Computed values

Formula, Symmetry, System, Functional, Calculated electronic band gap [eV]
In2TiF6, P-3m1, +2.4% uniaxial strain along [1-100], rSCAN, 3.10
CdV2O6, Amm2, -, HSE06 hybrid DFT, 3.41